gaseous LiMe, name: methyllithium by ωB97X-D3(BJ) -> Li-C distance 1.964 Å
gaseous LiCp by PBE0-D3(BJ) -> Li-C distance (centre to ligand) 2.085 Å, intrinsic atomic orbital charge on the central Li 0.93 e, Bader charge on the central Li 0.87 e